Calculated properties

tetragonal NbMoNi14 (P4/mmm) by r2SCAN -> volume 11.2 Å³ per atom
Pd3Bi2Sb2 (C2/m) by r2SCAN -> volume 23.3 Å³ per atom